Calculated properties

Within r²SCAN, Fe₃Te₄ in R3̄ is found to have a density of states within about 0.4 eV of the Fermi level of 0.572 states/eV per atom, a spin polarisation near the Fermi level of 7.61 % and a largest spin moment on one atom of 2.709 μB.
Within GGA-PBEsol, AuCuRb₂Cl₂Br₄ in I4/mmm (remark: without LO-TO splitting) is found to have a top optical phonon of 378 cm⁻¹.
A sheet of YHBrI in P-3m1 (3 layers) was studied in r2SCAN+D3(BJ), where its hole mass (harmonic mean over directions) equals 0.999 m_e.
The (100) surface of ZrNiCuSi2 in I-4m2 (3.7 Å film) was studied in r²SCAN, where its work function equals 3.94 eV.
Within r2SCAN+SOC, Mg3ZrPt2 in Pmc21 (remark: doubtful: it includes the strain energy of another functional's geometry) is found to have an energy of formation of -0.76 eV per atom.
Within PET-MAD-S 1.6 (machine-learned potential), the (11-20) surface of SrGeF in R-3m (4.1 Å film) is found to have a surface energy of 0.67 J/m².
RhHfSi in Pnma was studied in MS0 (remark: doubtful: it includes the strain energy of another functional's geometry), where its energy of formation equals -1.02 eV per atom.
Within r2SCAN+D3(BJ), a 2D sheet of ordered W₀.₅Mo₀.₅S₀.₅Se₁.₅ in P2₁/m (1L) is found to have an energy of formation of -0.68 eV per atom.
A thin film exposing the (110) face of ZnAgAu₂ (thickness ≈ 10 Å, In substituted for the outermost Ag) was studied in HSE03 (remark: doubtful), where its density of states within about 0.2 eV of the Fermi level equals 0.277 states/eV per atom.
Pt₃W₂ReHf₆ in Cmmm was studied in HSEsol, where its volume equals 17.6 Å³ per atom.
Rh₂Pt₂Ca₃Ge₄ in C2/m was studied in r²SCAN, where its density of states within about 0.4 eV of the Fermi level equals 0.375 states/eV per atom.
Within BEEF-vdW, a neutral N vacancy (next to 3 Ge and 1 Si) in ZrGe4SiN8 in R3m (28-atom cell) (remark: doubtful) is found to have a net spin moment of the cell of 0.386 μB and a largest spin moment on one atom of 0.045 μB.